Simulation summary

compound	space group	system	method	result
trigonal Ga$_2$AlP$_3$	P3m1, trigonal	-	PBEsol	calculated min. direct gap 1.742 eV
rhombohedral CdPbSSe	R3m, rhombohedral	constrained to the MgPbSSe lattice	PBEsol	⟨d$_{NN}$⟩ 2.774 Å; mean distance d$_{avg}$ of the 6 nearest atoms from the Cd site 2.743 Å